| crystal | space group | theory | result |
|---|---|---|---|
| BaBeNpN3 | P-1 | r²SCAN | number of 2p electrons per nitrogen atom in filled states 4.0; band center ε_2p − E_VBM of occupied N states -2.79 eV |
| Au8 Ga3 Sr3 | C2/m, monoclinic | r²SCAN | number of 5d electrons per gold atom in filled states 9.7; band center ε_5d − EF of occupied Au states -4.71 eV; number of 4s electrons per gallium atom in filled states 1.5; band center ε_4s − EF of occupied Ga states -6.48 eV; number of 4p electrons per gallium atom in filled states 2.6; band center ε_4p − EF of occupied Ga states -3.29 eV |
| ZrW₂O₈ (zirconium tungstate) | P3̄m1, trigonal | r2SCAN+rVV10 | number of 4d electrons per zirconium atom in filled states 1.6; band center ε_4d − E_VBM of occupied Zr states -3.25 eV; number of 5d electrons per tungsten atom in filled states 3.1; band center ε_5d − E_VBM of occupied W states -3.47 eV; number of 2p electrons per oxygen atom in filled states 4.8; band center ε_2p − E_VBM of occupied O states -1.94 eV |
| Ta4 V1 W3 | Pmmm, orthorhombic | r²SCAN | number of 5d electrons per tantalum atom in filled states 4.0; band center ε_5d − EF of occupied Ta states -2.12 eV; number of 3d electrons per vanadium atom in filled states 3.8; band center ε_3d − EF of occupied V states -1.56 eV; number of 5d electrons per tungsten atom in filled states 5.0; band center ε_5d − EF of occupied W states -2.05 eV |
| C₁₄H₁₆CoO₉ | P1̄, triclinic | r2SCAN+rVV10 | number of 2p electrons per oxygen atom in filled states 4.7; band center ε_2p − E_VBM of occupied O states -5.42 eV |
| LaNi10Si2 | Immm | r²SCAN | number of 3p electrons per silicon atom in filled states 3.1; band center ε_3p − EF of occupied Si states -4.59 eV |
| Co1 Zn3 | P6₃/mmc, hexagonal | r²SCAN | number of 3d electrons per cobalt atom in filled states 8.1; band center ε_3d − EF of occupied Co states -2.11 eV; number of 3d electrons per zinc atom in filled states 10; band center ε_3d − EF of occupied Zn states -7.81 eV |
| Al5 Co2 Zr3 | P4/mbm, tetragonal | r²SCAN | number of 4d electrons per zirconium atom in filled states 3.2; band center ε_4d − EF of occupied Zr states -2.12 eV; number of 3d electrons per cobalt atom in filled states 8.0; band center ε_3d − EF of occupied Co states -1.82 eV; number of 3p electrons per aluminum atom in filled states 2.3; band center ε_3p − EF of occupied Al states -3.29 eV |
| Sc2Ir5AlB2 | P4/mbm | r²SCAN | number of 2p electrons per boron atom in filled states 2.6; band center ε_2p − EF of occupied B states -5.52 eV |
| As1 Br2 Li5 S4 | Amm2, orthorhombic | r²SCAN | number of 4s electrons per arsenic atom in filled states 1.4; band center ε_4s − E_VBM of occupied As states -12.47 eV; number of 4p electrons per arsenic atom in filled states 2.7; number of 3p electrons per sulfur atom in filled states 4.8; band center ε_3p − E_VBM of occupied S states -1.64 eV; number of 4p electrons per bromine atom in filled states 5.7 |
| C₁₀H₁₆O₄S₂ | P1̄, triclinic | r2SCAN+rVV10 | number of 2p electrons per carbon atom in filled states 2.7; band center ε_2p − E_VBM of occupied C states -5.61 eV; number of 1s electrons per hydrogen atom in filled states 0.7; band center ε_1s − E_VBM of occupied H states -5.58 eV; number of 2p electrons per oxygen atom in filled states 4.4; band center ε_2p − E_VBM of occupied O states -4.52 eV |
| Ir3 Ti1 Zn2 | Cmmm, orthorhombic | r²SCAN | number of 3d electrons per titanium atom in filled states 2.8; band center ε_3d − EF of occupied Ti states -2.98 eV; number of 5d electrons per iridium atom in filled states 8.2; band center ε_5d − EF of occupied Ir states -2.88 eV; number of 3d electrons per zinc atom in filled states 10; band center ε_3d − EF of occupied Zn states -7.06 eV |
| Al2 In1 Y2 | Cmmm, orthorhombic | r²SCAN | number of 4d electrons per yttrium atom in filled states 2.2; band center ε_4d − EF of occupied Y states -1.75 eV; number of 5s electrons per indium atom in filled states 1.1; band center ε_5s − EF of occupied In states -5.73 eV; number of 5p electrons per indium atom in filled states 2.2; band center ε_5p − EF of occupied In states -2.10 eV |
| In5 La4 | P6₃/mcm, hexagonal | r²SCAN | number of 5p electrons per indium atom in filled states 1.8; band center ε_5p − EF of occupied In states -1.56 eV |
| HfTa4Fe5 | P4/mmm | r²SCAN | number of 5d electrons per hafnium atom in filled states 3.2; band center ε_5d − EF of occupied Hf states -2.43 eV; number of 5d electrons per tantalum atom in filled states 4.0; band center ε_5d − EF of occupied Ta states -2.81 eV; number of 3d electrons per iron atom in filled states 6.9; band center ε_3d − EF of occupied Fe states -2.05 eV |
| Cr1 Mn1 Te4 | P2/m, monoclinic | r2SCAN+rVV10 | number of 5p electrons per tellurium atom in filled states 4.4; band center ε_5p − EF of occupied Te states -2.74 eV |